Simulation summary

compound & symmetry & system & theory & result \\
\hline
Cu3AsS4 & Pmn21 & +1% biaxial strain in the (100) plane & rev-vdW-DF2 & average DOS within approximately ±0.4 eV of the Fermi level 0.214 states/eV per atom \\
ZrTaB4 & P6/mmm & 1 + 1 superlattice & PBEsol & volume 9.5 Å³/atom \\